DFT results

Q: What does DFT-r2SCAN give for Sr5Fe6O18 (Immm)?
A: The formation energy per atom is -2.06 eV per atom.

Q: What does r2SCAN+U give for BiFeO4 (P21212)?
A: The formation energy per atom is -1.26 eV per atom.

Q: What does r2SCAN+rVV10 give for Ti2SeS3 (Pm)?
A: The crystal density is 3.74 g/cm³, the decomposition energy (negative if stable) is 2 meV atom⁻¹ and the crystal binding energy relative to isolated atoms is 5.09 eV per atom.

Task: estimate the DFT-PBE result for Co9Cl (P4/nmm).
Answer: net spin moment 1.53 μB/atom

Q: What does DFT-r2SCAN give for HfZrN2 (P63/mmc) (no spin)?
A: The crystal density is 10.40 g/cm³, the crystal binding energy relative to isolated atoms is 7.38 eV per atom and the DOS at the Fermi level is 0.06 per eV per atom.

Task: estimate the DFT-r2SCAN result for Ta2Ni3 (Immm).
Answer: largest atomic magnetic moment 0.40 μ_B, J_s 0.14 T, abs((N_↑ − N_↓)/(N_↑ + N_↓)) at E_F 14 % and energy of the lowest non-ferromagnetic order relative to the ferromagnetic state 1 meV per magnetic atom

Q: What does DFT-r2SCAN give for LiSrSb (Pnma)?
A: The computed minimum vertical gap between the valence and conduction bands is 1.05 eV.

Task: estimate the DFT-HSE06 result for K2TcO4 (I4/mmm).
Answer: largest atomic magnetic moment 0.43 μ_B and J_s 0.00 T

Task: estimate the DFT-r2SCAN result for Ta3Ni4Be3Si2 (C2/m).
Answer: formation energy per atom -0.43 eV per atom

Experiment gives SiC (phase not stated) a bulk modulus of 224 GPa.
Task: estimate the DFT-r2SCAN result for 2H-SiC (P63mc).
Answer: bulk modulus K 228 GPa

Task: estimate the DFT-r2SCAN result for LiRuB (Pbcm).
Answer: crystal density 5.23 g/cm³, decomposition energy (negative if stable) 27 meV atom⁻¹, crystal binding energy relative to isolated atoms 4.96 eV per atom and DOS at the Fermi level 0.31 per eV per atom

Q: What does r2SCAN+rVV10 give for Cs4Sn3I12 (R-3m)?
A: The volume is 44.5 Å³ per atom.

Task: estimate the DFT-PBE result for Nb2Co2AlSb (I-42d).
Answer: formation energy per atom -0.40 eV per atom

Task: estimate the DFT-PBE result for Sc4Ir11B5 (P4/m).
Answer: formation energy per atom -0.67 eV per atom

Task: estimate the DFT-r2SCAN result for Ta4Co3 (P6/mmm).
Answer: computed electronic band gap 0.00 eV

Task: estimate the r2SCAN+rVV10 result for Rb2KVCl5 (P4/mmm).
Answer: crystal density 2.78 g/cm³, decomposition energy (negative if stable) 34 meV atom⁻¹ and crystal binding energy relative to isolated atoms 3.68 eV per atom

When Mg2TiO4 (Fd-3m) is measured, the density is 3.53 g/cm³ (spinel, X-ray density).
Q: What does DFT-HSE06 give for normal spinel Mg2TiO4?
A: The computed minimum vertical gap between the valence and conduction bands is 6.40 eV and the crystal density is 3.64 g/cm³.

Task: estimate the DFT-r2SCAN result for BaBeSn2S6 (P1).
Answer: computed minimum vertical gap between the valence and conduction bands 2.45 eV

Q: What does DFT-r2SCAN give for SrCeN2 (P4/nmm)?
A: The crystal density is 6.13 g/cm³, the decomposition energy (negative if stable) is 48 meV atom⁻¹ and the crystal binding energy relative to isolated atoms is 5.19 eV per atom.

Q: What does DD-r2SCANH with spin-orbit coupling give for Ba2LaBiO6 (R-3)?
A: The difference between the lowest direct and fundamental band gaps (E_dir − E_g) in DD-r2SCANH is 0.36 eV.

Q: What does DFT-r2SCAN give for Ir2Cu5Al8 (P4/mmm)?
A: The formation energy per atom is -0.42 eV per atom.

Task: estimate the DFT-PBE result for GdSI (Pmmn).
Answer: net spin moment 0.00 μB/atom

Task: estimate the r2SCAN+U result for CaNi(SeO3)2 (P-1) (remark: the magnetic order is undecided).
Answer: largest atomic magnetic moment 1.71 μ_B, J_s 0.00 T and energy of the lowest non-ferromagnetic order relative to the ferromagnetic state 0.0 meV per magnetic atom

Q: What does DFT-r2SCAN give for KSiON (Pca21)?
A: The crystal density is 2.99 g/cm³, the decomposition energy (negative if stable) is -51 meV atom⁻¹ and the crystal binding energy relative to isolated atoms is 5.17 eV per atom.